At the r²SCAN+rVV10 level, hydroxylated α-cristobalite SiO₂(101) (4.9 single silanols/nm²) after adsorption of 2.5 HCl/nm² (1.63 nm² supercell) shows a number of cleaved back bonds in the supercell of 0.0.
At the r²SCAN+rVV10 level, aluminum (110) surface, bare before adsorption, with 26.7 × 10¹⁴ F atoms/cm² adsorbed (0.90 nm² supercell) (remark: a rebuilt layer, which a real surface needn't reach) shows a number of cleaved back bonds in the supercell of 41.
At the r²SCAN+rVV10 level, a restructured amorphous Si₃N₄ surface bearing NH₂ and NH following uptake of 5.2 HF per nm² (1.16 nm² supercell) (remark: a rebuilt layer, which a real surface needn't reach; one patch of a glass that a learned potential made) shows a number of cleaved back bonds in the supercell of 7.
According to r²SCAN+rVV10, copper (100) surface, bare before adsorption, with 1.0 × 10¹⁴ N atoms/cm² adsorbed (1.01 nm² supercell) has a number of cleaved back bonds in the supercell of 0.0.
According to r²SCAN+rVV10, rearranged OH-terminated amorphous Al₂O₃ with 5.4 OH/nm² replaced by Cl (1.11 nm² supercell) (remark: a rebuilt layer, which a real surface needn't reach; one patch of a glass that a learned potential made) has a number of cleaved back bonds in the supercell of 5.
According to r²SCAN+rVV10, aminated monoclinic HfO2(001), with 3.8 bridging NH2 and 3.8 bridging OH per nm², after replacing 3.8 NH2 per nm² by F (1.05 nm² supercell) (remark: the starting surface has a lower form) has a number of cleaved back bonds in the supercell of 0.0.
According to r²SCAN+rVV10, H-covered Si(111) at 11.7 H atoms/nm², starting from the clean (2×2) reconstruction with adatoms and rest atoms (1.53 nm² supercell) (remark: a rebuilt layer, which a real surface needn't reach) has a number of cleaved back bonds in the supercell of 9.
According to r²SCAN+rVV10, S/RuAl(110) with 1.0 S atoms nm⁻² adsorbed on the originally clean surface (1.00 nm² supercell) (remark: r2SCAN+rVV10's magnetism here may be an artefact) has a number of cleaved back bonds in the supercell of 0.0.